{"compound": "KLi2AgP2O7", "space_group": "P21", "system": "(001) surface", "method": "r2SCAN+rVV10", "remark": "about 0.5 eV less on a face of like energy", "semi-local DFT electron affinity (EA) [eV]": 1.43, "semilocal IP [eV]": 5.08}
{"compound": "gamma-Si₃N₄(100) surface", "method": "r2SCAN+rVV10", "remark": "about 0.3 eV more on a face of like energy", "semi-local DFT electron affinity (EA) [eV]": 3.11, "semilocal IP [eV]": 7.11, "experimental value": "Si3N4 (amorphous): electron affinity 2.1 eV"}
{"compound": "(NH₄)₂ThW₆(S₂)₆(S₆)S₂Br₈Cl₆(001) surface", "space_group": "P1̄", "method": "r2SCAN+rVV10", "semi-local DFT electron affinity (EA) [eV]": 2.59, "semilocal IP [eV]": 4.92}
{"compound": "LiBa2Mg2Al5N8", "space_group": "P-1", "system": "(01-1) surface", "method": "r²SCAN", "remark": "about 1.1 eV more on a face of like energy", "semi-local DFT electron affinity (EA) [eV]": -0.29, "semilocal IP [eV]": 2.34}
{"compound": "BaCu2O2", "space_group": "I41/amd", "system": "(100) surface", "method": "r2SCAN+rVV10", "semi-local DFT electron affinity (EA) [eV]": 1.96, "semilocal IP [eV]": 3.52}
{"compound": "Pb₂Ac₂O₇(001) surface", "space_group": "P2₁", "method": "r2SCAN+rVV10", "semi-local DFT electron affinity (EA) [eV]": 4.66, "semilocal IP [eV]": 5.64}
{"compound": "Mg₃Hg₂Se₅(001) surface", "space_group": "I4̄m2", "method": "r2SCAN+rVV10", "semi-local DFT electron affinity (EA) [eV]": 4.70, "semilocal IP [eV]": 5.68}
{"compound": "ReSb5O12(SO4)4", "space_group": "P1", "system": "(001) surface", "method": "r2SCAN+rVV10", "remark": "from the mean of two unlike faces", "semi-local DFT electron affinity (EA) [eV]": 7.75, "semilocal IP [eV]": 9.64}
{"compound": "zinc-blende ScP(110) surface", "method": "r2SCAN+rVV10", "semi-local DFT electron affinity (EA) [eV]": 3.69, "semilocal IP [eV]": 5.57}
{"compound": "CsTbMo₂O₈(010) surface", "space_group": "Pccm", "method": "r2SCAN+rVV10", "remark": "4f levels left out", "semi-local DFT electron affinity (EA) [eV]": 1.31, "semilocal IP [eV]": 5.23}
{"compound": "BaTiN₂(100) surface", "space_group": "P2₁/c", "method": "r2SCAN+rVV10", "semi-local DFT electron affinity (EA) [eV]": 0.05, "semilocal IP [eV]": 1.92}
{"compound": "SrGdCuSe₃(101) surface", "space_group": "Pnma", "method": "r2SCAN+rVV10", "semi-local DFT electron affinity (EA) [eV]": 4.22, "semilocal IP [eV]": 5.53}
{"compound": "AgCl(112̄0) surface", "space_group": "P6₃/mmc", "method": "r2SCAN+rVV10", "remark": "about 1.0 eV less on a face of like energy", "semi-local DFT electron affinity (EA) [eV]": 5.41, "semilocal IP [eV]": 7.10, "experimental value": "AgCl (Fm-3m): electron affinity 3 eV, ionisation energy 6 eV (photoemission threshold)"}
{"compound": "Sm3AlO6", "space_group": "R-3", "system": "(10-11) surface", "method": "r2SCAN+rVV10", "remark": "4f levels left out", "semi-local DFT electron affinity (EA) [eV]": 0.33, "semilocal IP [eV]": 5.00}
{"compound": "Sr₃ONF(010) surface", "space_group": "Imm2", "method": "r²SCAN", "semi-local DFT electron affinity (EA) [eV]": 0.42, "semilocal IP [eV]": 2.27}
{"compound": "Ag₂InGaTe₄(101) surface", "space_group": "I4̄", "method": "r2SCAN+rVV10", "semi-local DFT electron affinity (EA) [eV]": 4.31, "semilocal IP [eV]": 5.12}
{"compound": "Ba₃AlO₃NHF(011) surface", "space_group": "Pnma", "method": "r2SCAN+rVV10", "remark": "about 1.3 eV more on a face of like energy", "semi-local DFT electron affinity (EA) [eV]": -0.94, "semilocal IP [eV]": 2.94}
{"compound": "CsLiO", "space_group": "Pnma", "system": "(001) surface", "method": "r2SCAN+rVV10", "semi-local DFT electron affinity (EA) [eV]": -0.62, "semilocal IP [eV]": 2.06}
{"compound": "Ba₄Zr₃TiO₁₂(100) surface", "space_group": "Im3̄m", "method": "r2SCAN+rVV10", "remark": "from the mean of two faces 2.2 eV apart", "semi-local DFT electron affinity (EA) [eV]": 1.79, "semilocal IP [eV]": 4.90}
{"compound": "InAlF6", "space_group": "R-3", "system": "(01-12) surface", "method": "r2SCAN+rVV10", "remark": "about 0.5 eV less on a face of like energy", "semi-local DFT electron affinity (EA) [eV]": 5.05, "semilocal IP [eV]": 11.29}
{"compound": "GdTaO₄(010) surface", "space_group": "C2/c", "method": "r²SCAN", "semi-local DFT electron affinity (EA) [eV]": 3.15, "semilocal IP [eV]": 7.71}
{"compound": "Zn₉Se₈Cl₂(001) surface", "space_group": "P4₂/nmc", "method": "r2SCAN+rVV10", "semi-local DFT electron affinity (EA) [eV]": 4.56, "semilocal IP [eV]": 6.60}
{"compound": "LaAlN2", "space_group": "I-42d", "system": "(110) surface", "method": "r2SCAN+rVV10", "remark": "about 1.0 eV less on a face of like energy", "semi-local DFT electron affinity (EA) [eV]": 0.76, "semilocal IP [eV]": 3.31}
{"compound": "Bi₂GeS₄(0001) surface", "space_group": "R3̄m", "method": "r2SCAN+rVV10", "semi-local DFT electron affinity (EA) [eV]": 5.13, "semilocal IP [eV]": 6.06}